DFT results

AlPt₂MgBa in I4̄m2, Fe-on-Pt substitution, substitution level 1/10 by r²SCAN+rVV10 => electronic density of states near the Fermi level (within about 0.4 eV) 0.459 states/eV per atom, near-EF spin polarization -4.17 %, net μ_spin per cell 2.785 μB, largest single-site spin moment (m_max) 2.963 μB
Ag₅Pt₇ in P2/m by GGA-PBEsol => electronic density of states near the Fermi level (within about 0.4 eV) 0.848 states/eV per atom, isotropic shear modulus μ (Hill approximation) 58.15 GPa, Young's modulus (Voigt–Reuss–Hill average) 159.3 GPa, Poisson's ratio (Hill) 0.370, polycrystalline longitudinal sound velocity 4.077 km/s, transverse elastic wave velocity in the polycrystal 1.852 km/s
Sn₂Mo in I4/mcm, Al-on-Sn substitution, substitution level 1/16 by r²SCAN-L => electronic density of states near the Fermi level (within about 0.4 eV) 0.510 states/eV per atom
Fe₄ZrCaSi₄ in P4/mmm, neutral Zr on the Fe site, supercell of 40 atoms by GGA-PBEsol => electronic density of states near the Fermi level (within about 0.4 eV) 0.934 states/eV per atom, largest single-site spin moment (m_max) 0.023 μB, near-EF spin polarization -0.52 %
ditantalum silicide in I4/mcm, Ru-on-Ta substitution, substitution level 1/16 by HSE => electronic density of states near the Fermi level (within about 0.4 eV) 0.420 states/eV per atom
Ni₉PdCo₃Fe₃ in Pm, neutral Co-site vacancy (next to 1 Co, 2 Fe, 7 Ni and 2 Pd), supercell of 32 atoms by HISS => electronic density of states near the Fermi level (within about 0.4 eV) 0.216 states/eV per atom, near-EF spin polarization -9.58 %, net μ_spin per cell 45.06 μB, largest single-site spin moment (m_max) 3.386 μB
MoTaS₄ in R3m, Sb-on-Ta substitution, substitution level 1/4 by optB86b-vdW (remark: doubtful) => electronic density of states near the Fermi level (within about 0.4 eV) 0.255 states/eV per atom
HfZr3Se6Te2 in P3m1 by optB88-vdW => electronic density of states near the Fermi level (within about 0.4 eV) 0.231 states/eV per atom
Al₂Fe₃Ti in P4/mmm by HSE => electronic density of states near the Fermi level (within about 0.4 eV) 0.216 states/eV per atom, near-EF spin polarization -27.96 %, largest single-site spin moment (m_max) 2.408 μB
Al₃MnY₃SiGe in P6̄ by TM => electronic density of states near the Fermi level (within about 0.4 eV) 0.463 states/eV per atom, near-EF spin polarization -40.03 %, largest single-site spin moment (m_max) 2.218 μB
CrFeIr6 in Pmma by BEEF-vdW (remark: not the ground state) => electronic density of states near the Fermi level (within about 0.4 eV) 0.975 states/eV per atom, near-EF spin polarization 18.49 %, largest single-site spin moment (m_max) 2.793 μB
Pd5Al6 in C2/m by GGA-PBEsol => electronic density of states near the Fermi level (within about 0.4 eV) 0.320 states/eV per atom